First-principles data

## Mg2Pd9Sn (P4/mmm, no. 123)
r2SCAN results
real part of the dielectric constant at a wavelength of 633 nm: -8.0
ε″(633 nm): 23

## MgNiZn (I4mm, no. 107)
r2SCAN results
real part of the dielectric constant at a wavelength of 633 nm: -0.54
ε″(633 nm): 12

## LaCu3Al2 (Cmcm, no. 63)
r2SCAN results
real part of the dielectric constant at a wavelength of 633 nm: 1.1
ε″(633 nm): 20

## CaAgIn5 (P4/mmm, no. 123)
r2SCAN results
real part of the dielectric constant at a wavelength of 633 nm: -22
ε″(633 nm): 19

## Ni2GaP (P21/c)
r2SCAN results
real part of the dielectric constant at a wavelength of 633 nm: 2.1
ε″(633 nm): 20

## BaSrMg2Bi4 (I4mm)
r2SCAN+rVV10 results
real part of the dielectric constant at a wavelength of 633 nm: 8.0
ε″(633 nm): 3.4

## Ta3Rh2Ir (P4/mmm)
r2SCAN results
real part of the dielectric constant at a wavelength of 633 nm: 9.6
ε″(633 nm): 21

## Fe2MnAl (Immm, no. 71)
r2SCAN results
real part of the dielectric constant at a wavelength of 633 nm: -1.1
ε″(633 nm): 28

## YPd8Ag2 (C2/m, no. 12)
r2SCAN results
real part of the dielectric constant at a wavelength of 633 nm: -4.2
ε″(633 nm): 23

## La2Rh4PtSb3 (P-4m2, no. 115)
r2SCAN results
real part of the dielectric constant at a wavelength of 633 nm: -1.1
ε″(633 nm): 16

## VW2Si6 (C222, no. 21)
r2SCAN results
real part of the dielectric constant at a wavelength of 633 nm: 24
ε″(633 nm): 27

## CaCu3In2 (Cmcm)
r2SCAN results
real part of the dielectric constant at a wavelength of 633 nm: -9.6
ε″(633 nm): 20

## Hf2PtAs (P2_1/m, no. 11)
r2SCAN results
real part of the dielectric constant at a wavelength of 633 nm: 6.4
ε″(633 nm): 13

## MnRuIr2 (I4/mmm, no. 139)
r2SCAN results
real part of the dielectric constant at a wavelength of 633 nm: -3.5
ε″(633 nm): 47

## Sc2Co2Ge (Immm)
r2SCAN results
real part of the dielectric constant at a wavelength of 633 nm: 3.4
ε″(633 nm): 19

## BaPt2Ga (R-3m, no. 166)
r2SCAN results
real part of the dielectric constant at a wavelength of 633 nm: -4.3
ε″(633 nm): 9.7